DFT results

[r²SCAN] amorphous In-Ga-Zn-O (In:Ga:Zn = 2:3:1), 24 In atoms, defect-free, quenched sample 5 (remark: not checked against measurements; a learned potential made the glass): σ of the initial-state In 1s CLS over atoms = 0.22 eV, most negative deviation of the initial-state indium 1s binding energy from its mean = -0.47 eV, maximum ΔEB(In 1s) (initial-state, relative to the atoms' mean) = 0.49 eV
[r²SCAN ΔSCF on HSE06 geometries] SiO2 on (110)-oriented Si0.75Ge0.25 strained to match the silicon lattice, added B atom (bonded to 2 O at 1.36 Å and 1 Si at 2.07 Å; 1.1 Å into the amorphous SiO2 from the interface) at a Si dangling bond (backed by two O and one Si) with B in place of the Si (charge 0; 1.1 Å into the amorphous SiO2 from the interface) in a stack (remark: atoms' shifts narrowly missed their lab check; one small model of the interface): boron 1s core-electron binding energy (ref. Si0.75Ge0.25 VBM, single-line experimental calibration) = 191.38 eV